{"compound": "an isolated pair of neutral Sb and Hg atoms", "system": "lowest electronic state found, head-on collision, by centre-of-mass energy", "method": "scalar-relativistic PBE0", "remark": "not checked against measurements", "distance of closest approach (at 1 eV) [Å]": 2.360, "distance of closest approach (at 3 eV) [Å]": 2.099, "distance of closest approach (at 10 eV) [Å]": 1.827, "distance of closest approach (at 30 eV) [Å]": 1.569, "distance of closest approach (at 100 eV) [Å]": 1.286, "distance of closest approach (at 300 eV) [Å]": 1.033}
{"compound": "an isolated pair of neutral Xe and Pt atoms", "system": "lowest electronic state found, head-on collision, by centre-of-mass energy", "method": "scalar-relativistic LDA", "remark": "not checked against measurements", "distance of closest approach (at 300 eV) [Å]": 1.026, "distance of closest approach (at 1000 eV) [Å]": 0.771, "distance of closest approach (at 3000 eV) [Å]": 0.568}